DFT results

At the HSE06 level, the (111) surface of double perovskite Ba2ScNbO6 (Fm-3m) (ending in half a plane of Sc over BaO3, from the bulk band edges) shows an ionization potential of 4.18 eV.